Simulation summary

1. RuB (P6<sub>3</sub>/mmc), (10-10) face, 9.8 Å film: HSE06 density of states within about 0.2 eV of the Fermi energy 0.217 states/eV per atom
2. Nb<sub>4</sub>InC<sub>2</sub>Bi (P-6m2), (11-20) face, 8.1 Å film: BEEF-vdW density of states within about 0.2 eV of the Fermi energy 0.661 states/eV per atom
3. Ni<sub>2</sub>Pd<sub>4</sub>Ge<sub>2</sub>Si (Amm2), (010) face, 21.7 Å film: LDA density of states within about 0.2 eV of the Fermi energy 0.303 states/eV per atom
4. Ta5Mn4Rh (P4/mmm), (101) surface, 11.8 Å film: r²SCAN (remark: doubtful: two programs disagree under PBEsol) density of states within about 0.2 eV of the Fermi energy 0.575 states/eV per atom, highest spin magnetic moment among all atomic sites 4.080 μB
5. GaCuY<sub>2</sub> (Fm-3m), (110) face, 9.9 Å film: mBEEF (remark: doubtful) density of states within about 0.2 eV of the Fermi energy 0.686 states/eV per atom
6. Ni<sub>3</sub>GeSe<sub>4</sub> (I-42m), (100) face, 13.4 Å film: r²SCAN density of states within about 0.2 eV of the Fermi energy 0.692 states/eV per atom
7. NiTaB (Cmcm), (001) face, 9.1 Å film: GGA-PBEsol (remark: doubtful) density of states within about 0.2 eV of the Fermi energy 0.639 states/eV per atom
8. Cd<sub>2</sub>Hg (I4/mmm), (001) face, 17.3 Å film: r²SCAN (remark: doubtful) density of states within about 0.2 eV of the Fermi energy 0.424 states/eV per atom
9. La<sub>3</sub>Ba (R-3m), (10-10) face, 10.8 Å film: HSE06 density of states within about 0.2 eV of the Fermi energy 1.398 states/eV per atom
10. AuRhFe<sub>2</sub> (I4/mmm), (100) face, 5.7 Å film: PBEsol+SOC density of states within about 0.2 eV of the Fermi energy 0.858 states/eV per atom, highest spin magnetic moment among all atomic sites 3.089 μB, max. abs. orbital moment on a single atom 0.073 μB
11. InPdPtY (F-43m): TM density of states within about 0.2 eV of the Fermi energy 0.484 states/eV per atom, average electron speed at the Fermi level 6.980 10⁵ m/s
12. RhMgSb (F-43m), (110) face, 8.7 Å film: HISS density of states within about 0.2 eV of the Fermi energy 0.404 states/eV per atom
13. RhMnHf<sub>2</sub> (P4/mmm), (110) face, 8.9 Å film: r²SCAN density of states within about 0.2 eV of the Fermi energy 0.521 states/eV per atom, degree of spin polarisation around E<sub>F</sub> -32.71 %, highest spin magnetic moment among all atomic sites 3.501 μB
14. HfNb11 (Cmmm), (010) surface, 13.9 Å film: r²SCAN density of states within about 0.2 eV of the Fermi energy 1.318 states/eV per atom
15. Au<sub>6</sub>La<sub>5</sub>Sr (Cmmm), (100) face, 7.9 Å film: HISS density of states within about 0.2 eV of the Fermi energy 0.623 states/eV per atom
16. MoCrAs<sub>2</sub> (Pmc2<sub>1</sub>), (110) face, 8.7 Å film: r²SCAN (remark: doubtful) density of states within about 0.2 eV of the Fermi energy 0.533 states/eV per atom, degree of spin polarisation around E<sub>F</sub> 36.17 %, highest spin magnetic moment among all atomic sites 2.678 μB
17. Cu<sub>2</sub>Ag<sub>3</sub>Au<sub>2</sub> (Cmmm), (110) face, 12.0 Å film: GGA-PBEsol density of states within about 0.2 eV of the Fermi energy 0.293 states/eV per atom
18. BaIrIn2 (Cmcm): HSE06 density of states within about 0.2 eV of the Fermi energy 0.422 states/eV per atom
19. CuRuO<sub>4</sub>, (010)-oriented slab, about 9 Å thick ({100} on the underlying tetragonal axes): HSE06 density of states within about 0.2 eV of the Fermi energy 0.228 states/eV per atom
20. Zr6AlAs2, (10-10) film, about 13 Å thick (on the ordered crystal's own axes), with Hf for the outermost Zr: HSE06 density of states within about 0.2 eV of the Fermi energy 0.589 states/eV per atom
21. Hf2NiCu3Al2 (P3m1), (11-20) surface, 4.1 Å film: HSE06 density of states within about 0.2 eV of the Fermi energy 0.484 states/eV per atom
22. Ta<sub>2</sub>C (P-31m), (10-10) face, 12.4 Å film: r2SCAN+SOC density of states within about 0.2 eV of the Fermi energy 0.469 states/eV per atom
23. SnRhY<sub>2</sub> (P2<sub>1</sub>/m): HISS density of states within about 0.2 eV of the Fermi energy 0.353 states/eV per atom
24. Ru<sub>2</sub>LaSi<sub>2</sub>N (I4/mmm), (100) face, 8.1 Å film: GGA-PBEsol (remark: doubtful) density of states within about 0.2 eV of the Fermi energy 0.551 states/eV per atom